Computed values

crystal	symmetry	case	theory	remark	result
Hf2MoNbO8	Amm2	-	revTPSS	doubtful: it includes the strain energy of another functional's geometry	formation energy -2.7 eV per atom
Zn2GaAl3O8	Cm	in the unit cell of Zn2InAl3O8	PBE	-	average nearest-neighbor distance 1.947 angstrom; mean bond length between the Ga site and its 6 nearest neighbours 2.110 angstrom
CuInSe2	R3m	-1% strain applied along the [11-20] axis	PBEsol	-	DOS near E_F (about ±0.2 eV) 0.129 states/eV per atom; energy difference ΔE with respect to the unstrained lattice 0.418 meV/atom; uniaxial tensile stress (negative in compression) -0.569 GPa
PdNi3	R-3m	spins antiparallel between neighbouring (11-20) planes	PBE	-	computed bandgap energy 0.0 eV